With LC-ωPBE-D3(BJ)/SMD//B3LYP-D4, we obtain for Si-O bond cleavage in SiH3-OH by HF2⁻ in aqueous solution (with 3 extra explicit water molecules and 1 M etchant, via an associative route) (remark: this method missed its lab check; no saddle was found, so a constrained structure stands in for it) a Gibbs free energy of TS3 (Si-O bond cleavage) relative to the separated reactants at 25 °C of 31.7 kJ/mol.

With PBEsol ΔSCF on r2SCAN geometries, we obtain for S substituting for O neighboring interstitial H in B4 zinc oxide (charge +1, atom: S with 4 Zn at 2.22 to 2.31 Å, part of the defect) (remark: such values missed their lab check, which had only other elements) a S 2p XPS chemical shift vs. S on the O site (q = 0) of 0.67 eV.

Calculations on c-Si (Fd-3m) containing 1.5×10²¹ B atoms per cm³ on lattice sites (3.12 at.%) (without spin-orbit coupling, periodic arrangement of neutral dopant atoms, undoped bulk r2SCAN cell dimensions) with TASK on r2SCAN geometries (remark: the same calculation in HSE06 missed its lab check) yield a calculated ΔE_g (undoped host, same hole density, jellium background) of 0.034 eV, an optical effective mass m*_opt of the dopant-free host with as many holes and a uniform neutralizing background of 0.363 m_0 and an unscreened plasma energy of the pristine host with as many holes and a uniform compensating background charge of 2.42 eV.

Calculations on dissociative electron ionisation of isolated RuF(CO)2 (products: RuF(CO), CO⁺, 2 e⁻) with CCSD(T)//ωB97X-D3(BJ) (remark: not checked against measurements) yield a thermodynamic threshold energy at 0 K of 16.22 eV.

Calculations on Ge on a lattice site in gold (space group Fm-3m) with r2SCAN (remark: the same calculation in PBEsol missed its lab check) yield a principal value of the isotropic elastic dipole tensor, P (positive = expansive) of 0.6 eV.

With TASK on r2SCAN geometries, we obtain for hexagonal SiC (4H, P6₃mc) containing 7.6×10²⁰ Bi atoms/cm³ in place of 1.56% of the Si atoms (periodic supercell, dopant charge state q = 0, k site next to 4 C, undoped r2SCAN cell parameters, site point group 3m, SOC not included) (remark: not checked against measurements; another form is close in energy, and other methods may prefer it) a calculated doping-induced band gap change between the host-like band edges of -0.006 eV.

Calculations on the transition state of the gas-phase reaction Ru(C6H6) + C6H5OH → RuH(OC6H5)(C6H6) (singlet path; second reactant: a molecular model of a phenolic hydroxyl; surface modeled: an oxidised carbon mask, or a resist) with ωB97X-D3(BJ) (remark: another of the model's groups binds in the highest saddle, which may lie too low) yield a H···O separation in the bond undergoing cleavage of 1.26 angstrom, an order of the breaking hydrogen-oxygen bond from Mayer analysis of 0.45, a length of the forming Ru–H bond of 1.70 angstrom, a BO_Mayer(Ru–H) of the forming bond of 0.50, a length of the forming Ru–O bond of 2.20 angstrom and a BO_Mayer(Ru–O) of the forming bond of 0.36.

Calculations on a Ga atom (neighbours O at 1.89, 1.89, 1.91 and 1.93 Å; nearest metal Ga at 3.03 Å; 4.75 Å from the defect) at an O vacancy (charge +1; the missing O was bonded to 2 Ga and 1 Zn; nearest metals Ga at 1.7 Å, Ga at 2.5 Å, Zn at 2.8 Å, Ga at 3.4 Å and Ga at 3.6 Å) in a-GaZnO (Ga:Zn = 5:1) with LAK on r2SCAN geometries (remark: not checked against measurements; a learned potential made the glass; it may ionize in a larger cell; the isotropic part lacks core polarization; this form is never the stable one in HSE06) yield an isotropic component of the ⁶⁹Ga hyperfine coupling tensor of 687 MHz, a ⁶⁹Ga hyperfine tensor principal component with the smallest absolute value of 659 MHz, a ⁶⁹Ga HFC tensor principal value of intermediate magnitude of 662 MHz and a ⁶⁹Ga hyperfine tensor eigenvalue of greatest magnitude of 741 MHz.

Calculations on S substituting for O neighboring interstitial H in monoclinic hafnium oxide (space group P21/c) (charge +1, at a 3-fold site of O, C1 symmetry, local vibrational mode: the 2nd highest of 2, a bend or wag of H across its bond to O) with RPBE at r2SCAN's lattice yield a harmonic vibrational frequency of 875 cm⁻¹.

With r2SCAN, we obtain for the I_2 stacking fault on (0001) in titanium (space group P63/mmc) (ε_zz = −3% (z ∥ plane normal), enthalpy at the corresponding fixed σ_zz) (remark: not checked against measurements) a fault energy per unit area of 395 mJ/m².

With B2GP-PLYP-D3(BJ)//ωB97X-D3(BJ), we obtain for the gas-phase dissociative electron attachment e⁻ + Si(iBu)F2 → SiF2⁻ + iBu (remark: not checked against measurements) a thermodynamic threshold energy at 0 K of 1.40 eV.

With rev-vdW-DF2, we obtain for the reaction C2H4* → CH2CH* + H* on Rh(111) precovered with 4.0 C per nm² (1.01 nm² cell) (remark: not checked against measurements) a reaction energy with each species adsorbed separately of 0.15 eV.

With r2SCAN+rVV10, we obtain for polar orthorhombic (Pca21) ZrO2 with Sr on 6.25% of the cation sites and compensating vacancies on 3.12% of the O sites ((001) film at 0% biaxial strain, one quasi-random Zr30Sr2O62 cell, single domain, axis 1 the long one and 3 along the polarization as counted from fluorite) (remark: not checked against measurements) an elastic stiffness coefficient c44 (Voigt notation) of 82 GPa, an elastic stiffness coefficient c55 (Voigt notation) of 73 GPa and an elastic stiffness coefficient c66 (Voigt notation) of 99 GPa.

Calculations on Si–Br bond scission via acid hydrolysis with H3O⁺(aq) in the post-halogen-etch silicon model cluster Si(SiH3)3–Br (with 3 extra explicit water molecules and 1 M etchant, via an associative route) with DLPNO-CCSD(T)/CBS//B3LYP-D4 plus ωB97M-V/SMD solvation (remark: this method missed its lab check; the change with temperature is unreliable; rough, as its top isn't a saddle; probably too high, as the hydronium must stay beside the bond) yield a log10 of the Eyring rate constant per bond (s⁻¹) at 80 °C and 1 M etchant of -3.9 and a log10 of the Eyring rate constant per bond (s⁻¹) at 160 °C and 1 M etchant of -2.7.

With r2SCAN, we obtain for O at the Σ3 (112)[1-10] symmetric tilt grain boundary in bcc Mo (substituting on the most open Mo site, one solute atom per 0.73 nm²) (remark: this method missed its lab check; the solute relaxes over 1 Å off that site) a segregation energy relative to an interstitial site in bulk Mo (negative = favorable segregation) of 0.22 eV.

With ωB97X-D3(BJ), we obtain for the gas-phase protolysis Ru(EtCp)(dmpd) + HCl → Ru(EtCp)Cl + Hdmpd (Hdmpd: 2,4-dimethyl-1,3-pentadiene, dmpd: 2,4-dimethylpentadienyl) a 298 K reaction entropy at 1 bar of 93.9 J/(mol K) and a vibrational zero-point term in Δ_rH of 5.3 kJ/mol.

Calculations on a surface Co atom (bonded to 9 Co, and to O of the adsorbate; level with the adsorbate-free surface's top heavy atom; one of 2 alike) beside reacted MoOCl4 (split into Cl2MoO (on Co) and 2 × Cl (on Co)) on pristine cobalt (0001) substrate (surface coverage 1.19 nm⁻²) with r2SCAN ΔSCF on r2SCAN+rVV10 geometries (remark: its lab check passed, but had no case like this; other products may be lower; about the mean of a spin-split line) yield a binding energy offset of the cobalt 2p3/2 photoemission peak from the substrate's own peak of -0.09 eV, a Co 2p3/2 BE shift from the substrate line (initial-state part only) of -0.05 eV and a Co 2p3/2 core-level shift from the substrate line (final-state part only) of -0.04 eV.

With ωB97M-V//ωB97X-D3(BJ), we obtain for WOI⁺ → WI⁺ + O (gas phase) (remark: not checked against measurements) a dissociation energy D_0 of 6.78 eV.

Calculations on a Ga atom (neighbours O at 1.82, 1.87, 1.90 and 1.92 Å; nearest metal Ga at 2.80 Å; 2.12 Å from the defect) at an O vacancy (charge +2; the missing O was bonded to 3 Ga; nearest metals Ga at 1.7 Å, Ga at 2.1 Å, Ga at 2.2 Å, Ga at 2.4 Å and Ga at 3.2 Å) in a-InGaO (In:Ga = 1:5) with r2SCAN (remark: such values missed their lab check; a learned potential made the glass) yield a ⁷¹Ga quadrupole coupling C_Q (eQV_zz/h) of 22.3 MHz and an asymmetry parameter η of the electric field gradient tensor of 0.84.

With ωB97M(2)//PBE0-D3(BJ), we obtain for the gas-phase reaction RhH(PF3)4 → Rh(PF3)4 + H (remark: not checked against measurements) a BDE at 298 K of 325.8 kJ/mol.

Calculations on SiCl(ads) + H(ads) → HCl(ads) + Si(ads) on Ni/Si-terminated NiSi(111) with rev-vdW-DF2 (remark: not checked against measurements) yield a reaction energy with each species adsorbed separately of 1.51 eV.

With RPBE//rev-vdW-DF2, we obtain for the reaction Ru(tmm)* → Ru(CH2C(CH)CH2)* + H* on Al-terminated RuAl(100) (tmm: trimethylenemethane) (remark: this method puts whole depositions too far uphill) a reaction energy with each species adsorbed separately of 0.82 eV.

With a collision-limit estimate on ωB97M(2)//PBE0-D3(BJ), we obtain for the gas-phase reaction Nb(SiH3)Cl4 → NbCl4 + SiH3 (remark: not checked against measurements) a log10 of an upper bound on the high-pressure rate constant in s⁻¹ at 200 °C of 2.2, a log10 of an upper bound on the high-pressure rate constant in s⁻¹ at 300 °C of 4.9 and a log10 of an upper bound on the high-pressure rate constant in s⁻¹ at 400 °C of 6.8.

Calculations on the reaction [CHO2]* + Ru(tmm)(CO)3 → [CHO2]Ru(tmm)(CO)2* + CO (Ru(tmm)(CO)3 = tricarbonyl(trimethylenemethane)ruthenium) at a full inhibitor layer of HCOOH (bound by HCOOH + OH* → CHO2* + H2O; 1.4 per nm²), less one molecule per cell, on methylated amorphous SiO2 (a model of SiOCH), with 2.8 Si-CH3 and 1.4 OH per nm² (1.45 nm² cell, gas at 10 Pa) with transition-state theory on ωB97M-V//r2SCAN+rVV10 (remark: not checked against measurements; from a constrained structure, not a true saddle; one patch of a glass that a learned potential made; the slab may have a lower form; with estimated vibrations) yield a log10 of the rate constant from the adsorbed state in s⁻¹ at 250 °C of -5.3.